First-principles data

## an O vacancy in amorphous In-Zn oxide (In:Zn = 1:1), 162-atom sample no. 4
DD-PBE0 + transition-state theory with r2SCAN prefactors results
remark: a learned potential made the glass; not checked against measurements; the highest saddle's energy is only estimated
effective activation energy of defect diffusion, charge state +2, 100 to 400 °C: 1.42 eV
log10 of the Arrhenius prefactor of the diffusivity in cm²/s for charge +2 between 100 and 400 °C: -1.6

## low-density a-InGaZnO₄ (ρ = 5.53 g/cm³), O vacancy (charge +1; the missing O was bonded to 2 In and 2 Zn; nearest metals In at 1.9 Å, In at 2.2 Å, Zn at 2.4 Å, Zn at 3.1 Å and Zn at 3.6 Å)
HSE06 results
remark: not checked against measurements; a learned potential made the glass
energy relative to the average of the two neighboring charge states (positive if this form is never stable): 0.50 eV

## interstitial C at the asymmetric 52.2° grain boundary (3 -4 0)/(2 -11 10) (Σ75) in bcc W, site ranked 17 of 135 from the most stable by a learned potential, 0.66 solute atoms per nm²
LAK + Landauer transport results
remark: the same calculation in r2SCAN missed its lab check on pure metals' clean boundaries
change in specific resistance relative to the clean grain boundary: -0.038 fΩ m²
specific resistance: 1.97 fΩ m²
mean reflection coefficient for electrons arriving from the (3 4̄ 0) grain: 58.3 %
mean reflection coefficient for electrons arriving from the (2 1̄1 10) grain: 58.1 %
Landauer–Büttiker conductance per unit area: 0.2960 ×10¹⁵ S/m²

## vitreous Al₃O₃N, one H2O molecule, lowest-energy site in one cell, centered 2 Å from the nearest atom of the pristine glass, shortest contact H–O 1.42 Å
r2SCAN on r2SCAN+rVV10 geometries results
remark: not checked against measurements; a learned potential made the glass; bonds of the glass change; for the intact gas, which may also react with the glass
solution energy (relative to the free gas, negative if bound): -0.21 eV

## TiTaN2 [I41/amd], Cu on Ta's site, an ordered alloy
RPBE on r2SCAN geometries results
remark: not checked against measurements
dissolution energy of Cu with elemental bulk Cu and Ta as reference states: 2.28 eV

## LaPd2Al2 [P4/nmm], r2SCAN structure
r2SCAN + spin-orbit coupling + Boltzmann transport with a constant mean free path results
remark: not checked against measurements
three-axis-averaged transverse orbital Δρ/ρ(0) at Bℓ = 100 T nm (ℓ the mean free path): 2.9 %
three-axis-averaged transverse orbital Δρ/ρ(0) at Bℓ = 1000 T nm (ℓ the mean free path): 73 %
longitudinal orbital magnetoresistance Δρ/ρ at Bℓ = 100 T nm, averaged over three axes: 1.3 %
longitudinal orbital magnetoresistance Δρ/ρ at Bℓ = 1000 T nm, averaged over three axes: 21 %

## adsorbed Sc atom on Sc/Si-terminated ScSi(010) (CrB structure), ideal bulk truncation, energetically most favorable termination
PBEsol + transition-state theory with r2SCAN vibrations results
remark: the same calculation in r2SCAN missed its lab check on pure metals' adatoms; uses lower magnetic states in which it wasn't relaxed
log10 of the defect diffusion coefficient in cm²/s at 300 °C perpendicular to [001]: -7.6
log10 surface mass diffusivity δD [cm³/s], stoichiometric crystal, across [001], 100 °C: -55.9
log10 surface mass diffusivity δD [cm³/s], stoichiometric crystal, across [001], 300 °C: -39.6
log10 surface mass diffusivity δD [cm³/s], stoichiometric crystal, across [001], 400 °C: -35.1

## cubic Si [Fd3̄m, No. 227], lattice Si atom given an initial recoil energy, 144-atom simulation box at 0 K, one trajectory at recoil energy 20.6 eV, 4 bonded Si neighbours, knock-on along [-0.17 -0.23 1] at 39° to the direction towards one of them, Si atom 1.8 Å forward along the recoil axis and 1.5 Å off it
r2SCAN results
remark: not checked against measurements
excess potential energy ΔE_pot over the pristine lattice at the trajectory's highest-energy snapshot: 17.63 eV

## SiO₂ layer on the (110) surface of silicon, Si atom (bonded to 3 O at 1.63 to 1.64 Å and 1 Si at 2.38 Å; 1.4 Å from the defect's centre; 5.4 Å into the amorphous SiO2 from the interface) at an O vacancy (charge 0; 4.7 Å into the amorphous SiO2 from the interface) in a stack
PBEsol ΔSCF on HSE06 geometries results
remark: atoms' shifts narrowly missed their lab check; one small model of the interface; the frozen core made Si's shifts 12% too large in test molecules
Si 2p CLS vs. the same atom with the defect absent: -0.67 eV
Si 2p core-level shift in the initial-state approximation, with respect to the same atom in the absence of the defect: -0.24 eV
Si 2p chemical shift due to final-state effects, relative to the same atom in the defect-free system: -0.43 eV

## zinc-blende CdS, Ta interstitial
r2SCAN with HSE06 band edges results
remark: a lower state may be missing; an unsure finite-size correction; a charge may not be stable
ZPL energy for electron capture by the +4 charge state: 1.08 eV
Franck–Condon shift for electron capture at charge +4: 0.76 eV

## polar Pca2₁ phase of ZrO₂ with 18.8 cat.% Y and compensating vacancies on 4.69% of O sites, no applied stress, random alloy modelled by one Zr₂₆Y₆O₆₁ SQS, single-domain, axis convention: 1 the longest axis, 3 parallel to P on the fluorite-referenced branch
PBEsol results
remark: not checked against measurements; the polar phase is strongly distorted; a more distorted form of the stress-free polar phase is lower
elastic stiffness C44: 60 GPa
elastic stiffness C55: 53 GPa
elastic stiffness C66: 71 GPa

## gas-phase dissociative ionization e⁻ + TaCl2(OMe) → TaCl2 + OCH3⁺ (rearranged) + 2 e⁻
r2SCAN-D4//ωB97X-D3(BJ) results
remark: not checked against measurements; a ground state's spin is unsure
minimum energy thermochemically required for the reaction at 0 K: 12.36 eV